Within HSE06 on r2SCAN geometries, an O atom (bonded to 1 In, 1 Ga and 2 Zn; 2.65 Å from the defect) at an O vacancy holding one H (charge -1; as H on metal; the missing O was bonded to 1 In, 2 Ga and 1 Zn; nearest metals Ga at 1.3 Å, In at 1.7 Å, Zn at 2.7 Å, Ga at 3.1 Å and Zn at 3.3 Å) in amorphous In-Ga-Zn oxide (In:Ga:Zn = 2:1:3) (remark: such values missed their lab check; a learned potential made the glass; metals trap two of the electrons, and in HSE06 such forms are almost never as stable as charge +1; the sign means little, as η is near 1) is found to have a ¹⁷O C_Q of -3.30 MHz.
An O atom (bonded to 3 In; 2.86 Å from the defect) at an O vacancy holding one H (charge -1; as H on metal; the missing O was bonded to 3 In; nearest metals In at 2.1 Å, In at 2.2 Å, In at 2.4 Å, Ga at 2.9 Å and In at 3.5 Å) in In-Ga-Zn oxide (amorphous, 10:1:1 metal atomic ratio) was studied in LAK on r2SCAN geometries (remark: such values missed their lab check; a learned potential made the glass; it may ionize in a larger cell; metals trap two of the electrons, and in HSE06 such forms are almost never as stable as charge +1; includes a lasting rearrangement of the glass), where its ¹⁷O C_Q equals 5.48 MHz.
Within DFT-r2SCAN, an O atom (bonded to 3 In and 1 Zn; 3.04 Å from the defect) at an O vacancy holding two H (charge 0; as two H on metals; the missing O was bonded to 2 In, 1 Ga and 1 Zn; nearest metals Ga at 1.8 Å, In at 2.2 Å, In at 2.3 Å, Zn at 2.3 Å and In at 3.6 Å) in amorphous InGaZnO$_{4}$ generated with a cooling rate of 270 K/ps (remark: such values missed their lab check; a learned potential made the glass) is found to have a ¹⁷O C_Q of 3.54 MHz and a quadrupole asymmetry parameter η of 0.36.
An O atom (neighbours Ga at 1.84 Å (which has 4 O), Zn at 1.90 Å (3 O), Zn at 1.93 Å (4 O); 2.49 Å from the defect) at an O vacancy holding one H (charge +1; as H on metal; the missing O was bonded to 1 Ga and 3 Zn; nearest metals Zn at 1.5 Å, Zn at 2.1 Å, Zn at 2.1 Å, Ga at 2.4 Å and Zn at 3.4 Å) in a-Ga-Zn-O (cation ratio Ga:Zn = 1:5) was studied in HSE06 on r2SCAN geometries (remark: such values missed their lab check; a learned potential made the glass), where its ¹⁷O C_Q equals 4.65 MHz and its quadrupole asymmetry parameter η equals 0.23.
An O atom (bonded to 1 In, 2 Ga and 1 Zn at 1.94 to 2.39 Å) in In-Ga-Zn oxide (amorphous, 2:1:1 metal atomic ratio) (defect-free, quenched sample 4) was studied in r2SCAN with semicore states (remark: such values missed their lab check; a learned potential made the glass), where its ¹⁷O C_Q equals -1.44 MHz.
Within LAK on r2SCAN geometries, an O atom (bonded to 1 Ga and 2 Zn at 1.81 to 1.88 Å) in amorphous In-Ga-Zn oxide (In:Ga:Zn = 1:3:2) (defect-free, quenched sample 4) (remark: such values missed their lab check; a learned potential made the glass) is found to have a ¹⁷O C_Q of 4.55 MHz.
An O atom (bonded to 4 In; 3.11 Å from the defect) at interstitial H (charge -1; as a hydroxyl; nearest metals Zn at 2.4 Å, Zn at 2.5 Å, In at 2.6 Å, In at 2.6 Å and In at 2.8 Å) in a-In-Zn-O (cation ratio In:Zn = 1:2) was studied in LAK on r2SCAN geometries (remark: such values missed their lab check; a learned potential made the glass; it may ionize in a larger cell; metals trap two of the electrons, and in HSE06 such forms are almost never as stable as charge +1; includes a lasting rearrangement of the glass), where its ¹⁷O C_Q equals 3.86 MHz.
Within LAK on r2SCAN geometries, an O atom (bonded to 3 In; 3.10 Å from the defect) at an O vacancy (charge +2; the missing O was bonded to 4 In; nearest metals In at 2.1 Å, In at 2.2 Å, In at 2.3 Å, In at 2.7 Å and In at 3.5 Å) in In$_{2}$O$_{3}$ with an amorphous structure (remark: such values missed their lab check; a learned potential made the glass; the structure isn't a minimum in HSE06; includes a lasting rearrangement of the glass) is found to have a ¹⁷O C_Q of 4.66 MHz.
An O atom (bonded to 2 In and 1 Ga; 3.85 Å from the defect) at interstitial H (charge -1; as H on metal; nearest metals In at 1.8 Å, Ga at 2.0 Å, Ga at 2.6 Å, Zn at 2.8 Å and In at 3.4 Å) in In-Ga-Zn oxide (amorphous, 5:1:3 metal atomic ratio) was studied in LAK on r2SCAN geometries (remark: such values missed their lab check; a learned potential made the glass; usually not the lowest form at this charge), where its ¹⁷O C_Q equals 4.95 MHz.
Within HSE06 on r2SCAN geometries, an O atom (bonded to 1 In and 2 Ga; to 1 In and 3 Ga without the defect; 3.63 Å from the defect) at interstitial H (charge -1; as a hydroxyl; nearest metals Ga at 2.5 Å, In at 2.5 Å, Ga at 2.5 Å, Ga at 2.8 Å and In at 2.9 Å) in a-In-Ga-O (cation ratio In:Ga = 1:5) (remark: such values missed their lab check; a learned potential made the glass; metals trap two of the electrons, and in HSE06 such forms are almost never as stable as charge +1) is found to have a ¹⁷O C_Q of -4.20 MHz.
Within HSE06 on r2SCAN geometries, an O atom (bonded to 2 In and 2 Zn; 3.99 Å from the defect) at interstitial H (charge +1; as a hydroxyl; nearest metals Ga at 2.4 Å, Zn at 2.5 Å, Ga at 3.2 Å, In at 3.3 Å and In at 3.6 Å) in In-Ga-Zn oxide (amorphous, 1:1:2 metal atomic ratio) (remark: such values missed their lab check; a learned potential made the glass) is found to have a ¹⁷O C_Q of 2.39 MHz.
An O atom (bonded to 1 In and 3 Ga at 1.85 to 2.36 Å) in In-Ga-Zn oxide (amorphous, 2:2:1 metal atomic ratio) (defect-free, quenched sample 5) was studied in LAK on r2SCAN geometries (remark: such values missed their lab check; a learned potential made the glass), where its ¹⁷O C_Q equals 2.82 MHz.
An O atom (bonded to 2 Ga and 1 Zn; 3.24 Å from the defect) at interstitial H (charge -1; as H on metal; nearest metals Ga at 1.6 Å, Zn at 1.8 Å, Ga at 2.9 Å, Ga at 3.2 Å and Zn at 3.2 Å) in a-Ga-Zn-O (cation ratio Ga:Zn = 2:1) was studied in HSE06 on r2SCAN geometries (remark: such values missed their lab check; a learned potential made the glass; usually not the lowest form at this charge; includes a lasting rearrangement of the glass), where its ¹⁷O C_Q equals 5.13 MHz.
An O atom (bonded to 3 Ga; 2.92 Å from the defect) at interstitial H (charge +1; as a hydroxyl; nearest metals Ga at 2.5 Å, Ga at 2.5 Å, Ga at 2.7 Å, Ga at 2.7 Å and Ga at 2.8 Å) in In-Ga-Zn oxide (amorphous, 1:4:1 metal atomic ratio) was studied in LAK on r2SCAN geometries (remark: such values missed their lab check; a learned potential made the glass), where its ¹⁷O C_Q equals 5.48 MHz.
Within DFT-r2SCAN, an O atom (bonded to 1 In and 3 Zn at 1.95 to 2.14 Å) in amorphous In-Zn oxide (In:Zn = 1:3) (defect-free, quenched sample 2) (remark: such values missed their lab check; a learned potential made the glass; the sign means little, as η is near 1) is found to have a ¹⁷O C_Q of -2.01 MHz and a quadrupole asymmetry parameter η of 0.92.
An O atom (bonded to 1 Ga and 3 Zn at 1.90 to 2.22 Å) in a-Ga-Zn-O (cation ratio Ga:Zn = 1:1) (defect-free, quenched sample 1) was studied in HSE06 on r2SCAN geometries (remark: such values missed their lab check; a learned potential made the glass), where its ¹⁷O C_Q equals -3.45 MHz.